Simulation summary

crystal  symmetry  case  method  result
m-HfO<sub>2</sub>  -  Co interstitial (Co<sub>i</sub>), charge +2, spin 1/2, about Ci symmetry, nucleus: O with 1 Co at 1.87 Å and 3 Hf at 2.14 to 2.19 Å, 1.87 Å from the atom with the most spin, mean of 2 alike  HSE06 hybrid DFT  isotropic hyperfine parameter a for ¹⁷O -0.55 MHz; anisotropic ¹⁷O hyperfine coupling constant b (A∥ = a + 2b) -2.66 MHz; ¹⁷O quadrupolar coupling constant C<sub>Q</sub> -3.57 MHz; quadrupolar asymmetry parameter η<sub>Q</sub> 0.44; spin-up minus spin-down electron count in the atom's Voronoi cell -0.008 electrons; atomic p spin population ρ<sub>p</sub> (PAW sphere) -0.009 electrons
α-Al<sub>2</sub>O<sub>3</sub>  -  pair made of a Ge dopant on an Al site and the H interstitial (Ge<sub>Al</sub>–H<sub>i</sub>), charge -1, spin 1/2, about C3 symmetry, nucleus: O with 4 Al at 1.88 to 1.99 Å and 1 H at 2.05 Å, 3.1 Å from the atom with the most spin, mean of 3 alike  HSE06 hybrid DFT  isotropic hyperfine parameter a for ¹⁷O -6.62 MHz; anisotropic ¹⁷O hyperfine coupling constant b (A∥ = a + 2b) -1.57 MHz; ¹⁷O quadrupolar coupling constant C<sub>Q</sub> 2.70 MHz; quadrupolar asymmetry parameter η<sub>Q</sub> 0.40; spin-up minus spin-down electron count in the atom's Voronoi cell 0.008 electrons; s-projected spin magnetization within the atom's PAW sphere 0.001 electrons
quartz (SiO<sub>2</sub>)  P3<sub>2</sub>21, trigonal  pair made of an O self-interstitial and an O self-interstitial (O<sub>i</sub>–O<sub>i</sub>), charge -1, spin 1/2, about C1 symmetry, nucleus: O with 2 Si at 1.60 to 1.61 Å, 2.63 Å from the atom with the most spin  PBEsol on HSE06 geometries  isotropic hyperfine parameter a for ¹⁷O -5.52 MHz; anisotropic ¹⁷O hyperfine coupling constant b (A∥ = a + 2b) -1.73 MHz; ¹⁷O quadrupolar coupling constant C<sub>Q</sub> -5.43 MHz; spin-up minus spin-down electron count in the atom's Voronoi cell 0.009 electrons